Sr₂AlRuO₆ [#225] (at 300 K) was studied in DFT (r2SCAN), where its median free path (heat carriers) equals 7.1 nm, its median speed (heat carriers) equals 3.6 km/s and its median lifetime (heat carriers) equals 2.6 ps. CrB-type CaSi [Cmcm] was studied in DFT (r2SCAN), where its rms displacement at 298 K (Ca, a) equals 0.091 Å, its rms displacement at 298 K (Ca, b) equals 0.092 Å, its rms displacement at 298 K (Ca, c) equals 0.089 Å, its rms displacement at 298 K (Si, a) equals 0.092 Å, its rms displacement at 298 K (Si, b) equals 0.090 Å and its rms displacement at 298 K (Si, c) equals 0.080 Å. MgZn2-type ThTc₂ was studied in PBEsol with spin–orbit coupling, where its superconducting gap equals 0.36 meV, its gap spread equals 29 %, its London penetration depth equals 73 nm, its coherence length equals 120 nm, its Sommerfeld coefficient with phonon enhancement equals 9.4 mJ/(K² mol of formula units) and its states of both spins at Fermi level equals 0.80 per eV per atom. Within r2SCAN with spin–orbit coupling, InSbS₄ [#10] (remark: The undoped crystal's own electrons and holes change the coefficient by 10 μV/K or more up to 10¹⁸ per cm³ at 600 K and up to 10¹⁹ at 900 K, and the second set's often at heavier doping and lower temperature too. Those values, of which some even have their sign reversed, hang on the gap, and on giving electrons and holes the same relaxation time. r2SCAN usually makes a gap too narrow. HSE06 gives these bands a gap of 1.13 eV) is found to have a undoped Seebeck coefficient (third, 300 K) of -355 μV/K, a undoped Seebeck coefficient (third, 600 K) of -232 μV/K and a undoped Seebeck coefficient (third, 900 K) of -151 μV/K. Tl₃TaS₄ [#217] was studied in DFT (r2SCAN), where its powder d equals 6.99 pm/V, its largest d with pump and harmonic polarised alike equals 9.55 pm/V, its refractive index equals 2.526 and its Miller ratio equals 0.045 pm/V. Electrons in the conduction band of TeSe₂ [#166] was studied in HSE06 with spin–orbit coupling, where its highest power factor over relaxation time (with a coefficient of at least 100 microvolt per K, 600 K) equals 3.4 ×10¹⁰ W/(m K² s) and its highest power factor over relaxation time (with a coefficient of at least 100 microvolt per K, 900 K) equals 12 ×10¹⁰ W/(m K² s). Within DFT (r2SCAN), MgZnSi₂O₆ [#15] is found to have a highest phonon frequency of 1128 cm-1, a highest longitudinal phonon frequency at gamma of 1128 cm-1, a mean phonon frequency of 481 cm-1, a Debye temperature of the mean phonon frequency of 923 K, a widest phonon gap of 65 cm-1 and a zero point energy of 89.5 meV/atom. Holes in VSbO2F6 [P-1] was studied in r2SCAN with spin–orbit coupling (remark: The holes are so heavy that they may hop rather than move in bands, which the calculation assumes), where its Seebeck coefficient at 900 K (doping 1e+18 per cm³) equals 807 μV/K, its Seebeck coefficient at 900 K (doping 1e+19 per cm³) equals 608 μV/K, its Seebeck coefficient at 900 K (doping 1e+20 per cm³) equals 410 μV/K and its Seebeck coefficient at 900 K (doping 1e+21 per cm³) equals 208 μV/K. Within DFT (r2SCAN), NiAl₃ (nickel trialuminide) [#62] is found to have a mean phonon frequency (Ni) of 206 cm-1 and a mean phonon frequency (Al) of 259 cm-1. SrGe2O5 [Cmce] was studied in DFT (r2SCAN), where its highest mode slope equals 3.9 cm-1/GPa, its highest mode Gruneisen parameter equals 0.51 and its bulk modulus equals 117 GPa. Hole carriers in Na₂BO₂(OH) [#62] was studied in r2SCAN with spin–orbit coupling, where its Seebeck coefficient at 600 K (doping 1e+18 per cm³) equals 795 μV/K, its Seebeck coefficient at 600 K (doping 1e+19 per cm³) equals 597 μV/K, its Seebeck coefficient at 600 K (doping 1e+20 per cm³) equals 399 μV/K and its Seebeck coefficient at 600 K (doping 1e+21 per cm³) equals 202 μV/K. Within r2SCAN+U, La₂NiCoO₆ [#148] (at 300 K) is found to have a lattice thermal conductivity (a) of 3.0 W/(m K), a lattice thermal conductivity (b) of 3.0 W/(m K) and a lattice thermal conductivity (c) of 3.4 W/(m K).